Crystal; System; Theory; Remark; Mo 3d5/2 core-level binding energy relative to EF (calibrated against one experimental peak) [eV]; ΔBE(Mo 3d5/2) vs. the substrate peak [eV]
bare Mo(110); "surface Mo atom (bonded to 10 Mo, and to N and Si of the adsorbate; 0.1 Å above the adsorbate-free surface's top heavy atom) beside reacted SiH3(NEt2) (split into C4H11NSi (on Mo) and 2 × H (on Mo)), coverage 0.89 per nm²"; RPBE ΔSCF on r2SCAN+rVV10 geometries; "its lab check passed, but had no case like this; other products may be lower"; 227.86; -0.03